crystal  symmetry  case  method  remark  result
WVO4  #119  starting from the F222 structure  PBE+U  -  near-Fermi-level density of states (DOS, window half-width ≈ 0.2 eV) 0.362 states/eV per atom; spin polarisation in the vicinity of the Fermi level 76.61 %; largest atomic spin magnetic moment 2.112 Bohr magnetons
Zr2SnSiO8  #119  +1% (001) biaxial strain  GGA-PBE  -  lattice parameter a 6.871 angstrom; cell parameter along the c axis 6.397 angstrom; theoretical density 5.028 g cm⁻³; mean nearest-neighbour (NN) spacing 1.862 angstrom; minimum first-shell distance around Sn 1.939 angstrom; distance from tin to the furthest atom in its first coordination sphere 1.939 angstrom
Sn3STe2  I4/mmm  -  PET-OMAD-S (machine-learned potential)  -  cell volume per atom 28.6 Å3/atom
CuAlTi2O6  #146  -2.25% (0001) biaxial strain  rev-vdW-DF2  doubtful  conduction-band effective mass 2.82 m0